r2SCAN+D3(BJ) run on Sc2Sb2Se3Te3 [Pm], at 1 GPa finished: longest Te bond length in the first coordination shell = 3.046 Å, volume strain ε_V = -3.126 %
PBEsol run on HfSi4C4Sn [Cm] finished: cell volume per atom = 13.6 Å³ per atom
AM05 run on TaRh [P21/m] finished: density of states N(E) averaged over approximately E_F ± 0.2 eV = 0.660 states/eV per atom, ⟨v_F⟩ = 4.681 10⁵ m/s
SevenNet-l3i5 (machine-learned potential) run on U2NiZnSn2 [P-6m2], +3% biaxial strain in the (0001) plane finished: cell volume per atom = 20.9 Å³ per atom
TM run on Al4N2PSb [Amm2] (remark: doubtful: it includes the strain energy of another functional's geometry) finished: ΔH_f = -0.45 eV per atom
PBEsol run on Cu5RuAl6 [Cmmm] finished: lowest optical phonon frequency at Γ (imaginary shown as negative) = 59.84 cm⁻¹
r2SCAN run on Sc3CAs [Cmcm] finished: ΔH_f = -1.06 eV per atom
PBEsol run on La4RuNi3 [Pmm2], on the lattice of La4RuAu3 finished: density of states N(E) averaged over approximately E_F ± 0.2 eV = 0.915 states/eV per atom